When MoMgSrBaO6 in F-43m, no. 216 (external pressure of 20 GPa) is calculated with PBEsol, the average volume per atom is 11.3 Å³ per atom. We ran PBEsol on CdKP in P63/mmc, no. 194 and found that its ΔH_f is -0.35 eV atom⁻¹. We ran PBEsol on Ba2Sc2O5 in C2/m and found that its G_H is 44.39 GPa, its Young's modulus E in the Hill approximation is 113.7 GPa, its VRH Poisson's ratio is 0.280, its longitudinal sound velocity v_l (polycrystalline) is 5.350 km s⁻¹ and its transverse elastic wave velocity in the polycrystal is 2.956 km s⁻¹. When Ba10SbP7 in C2 is calculated with r²SCAN, the average volume per atom is 34.1 Å³ per atom.